| Compound | Case | Functional | Remark | Most stable charge state over the full Ge bandgap [e] |
|---|---|---|---|---|
| V_O near the GeO2/Ge(110) interface | distance to interface 1 = 5.2 Å, in a-GeO2, Ge coordination number 2 | r2SCAN | one site in one model; shallow levels aren't counted | 0.00 |